Computed values

Calculations on gaseous TaFCl4 (name: tetrachlorofluorotantalum) with ωB97X-D3(BJ) yield a widest angle at tantalum between Ta–Cl and Ta–F bonds of 180 deg. Calculations on gaseous TaF2Cl3⁺ (doublet, cation of: trichlorodifluorotantalum) with ωB97X-D3(BJ) yield a widest angle at tantalum between Ta–Cl and Ta–F bonds of 141 deg and a θ(F–Ta–F) of 98 deg.